DFT results

crystal & space group & method & formation energy from the elements [eV/atom] \\
\hline
Zr$_6$ON & P$\bar{3}$1c & r2SCAN & -1.28 \\
GaMo$_4$Se$_8$ & Imm2 & r2SCAN & -0.70 \\
La$_6$Bi$_5$Se & C2/m & r2SCAN+rVV10 & -1.46 \\
Y4Pt3Sn & Pmm2 & r2SCAN & -1.19 \\
Na2ZnU2(C2O4)6·4H2O & P-1 & r2SCAN+U & -1.59 \\
CsNaBr$_2$ & P4/nmm & r2SCAN+rVV10 & -1.88 \\
Cs$_3$RbCa$_2$F$_9$ & P$\bar{3}$m1 & r2SCAN & -3.21 \\
LiUF$_5$ & I4$_1$/a & r2SCAN+U & -3.80 \\